Computed values

r²SCAN predicts that the Mn-H pair (Mn_Ga–Hᵢ) in GaN (q = 0, C3v) has a H-N bond distance at the defect site of 1.018 angstrom and a total spin magnetic moment of 5 Bohr magnetons.

r2SCAN with HSE06 band edges predicts that Re incorporated on the C sublattice in 3C-SiC (F4̄3m) (at the chemical-potential limit giving the lowest formation energy, Δμ(Re) = -0.12 eV, Δμ(C) = 0 eV (elemental references)) (remark: not converged with the cell's size; an unsure finite-size correction; not checked against measurements) has an E_form at the VBM (q = +3) of 5.16 eV.

HSE06 on r2SCAN geometries predicts that an O atom (bonded to 2 In and 1 Zn; 3.00 Å from the defect) at interstitial H (charge -1; as a hydroxyl; nearest metals Zn at 2.3 Å, Zn at 2.4 Å, Zn at 2.5 Å, In at 2.5 Å and Zn at 2.7 Å) in non-crystalline In–Ga–Zn oxide with [In]:[Ga]:[Zn] = 2:1:3 (remark: such values missed their lab check; a learned potential made the glass; it may ionize in a larger cell; metals trap two of the electrons, and in HSE06 such forms are almost never as stable as charge +1; includes a lasting rearrangement of the glass) has a NQCC C_Q for ¹⁷O of 4.49 MHz.

rev-vdW-DF2 predicts that CNH₂ on Ni(111) (remark: this method missed its lab check) has a formation energy relative to CH₄(g), NH₃(g) and H₂(g) of 0.91 eV.